Calculated properties

Q: What does DFT (LDA) give for the neutral Ag_Rb defect in Ag3RbSe2 (space group C2/m) (36-atom supercell, elemental reference states) (remark: doubtful: it includes the strain energy of another functional's geometry)?
A: The E_form is 3.36 eV.

Task: estimate the PET-OMAD-S (machine-learned potential) result for the neutral Vac_Nb defect (next to 3 Nb and 5 W) in W5Nb11 (space group Pm-3m) (32-atom simulation cell, W-rich chemical potentials).
Answer: E_form 3.70 eV

Task: estimate the DFT-HSE06 result for the neutral O_i defect in Zn2BaSi2 (space group I4/mmm) (25-atom supercell, elemental reference states) (remark: doubtful: it includes the strain energy of another functional's geometry).
Answer: E_form -2.09 eV

Q: What does DFT-HSE06 give for the neutral O_i defect in ZnPt2ScSr (space group I-4m2) (25-atom supercell, elemental reference states) (remark: doubtful: it includes the strain energy of another functional's geometry)?
A: The E_form is -2.94 eV.

Task: estimate the DFT-r2SCAN result for a neutral Sn vacancy (5-fold site) in Ba2Mg4Sn3Ge (space group P-4m2) (30-atom cell, from the pure elements).
Answer: E_form 2.02 eV

Q: What does DFT-r2SCAN give for the neutral Vac_Te defect (site 4 of 6) in Zn5HgTe6 (space group P3m1) (36-atom supercell, elemental reference states)?
A: The E_form is 1.53 eV.

Task: estimate the BLYP result for the neutral Vac_Bi defect in BiSnTi4N2 (space group P-6m2) (32-atom supercell, elemental reference states) (remark: doubtful: it includes the strain energy of another functional's geometry).
Answer: E_form -0.74 eV

Q: What does PET-MAD-S 1.6 (machine-learned potential) give for the neutral Vac_Mo defect (next to 6 Mo and 2 W) in Mo8W (space group I4/mmm) (27-atom simulation cell, W-rich chemical potentials)?
A: The E_form is 2.81 eV.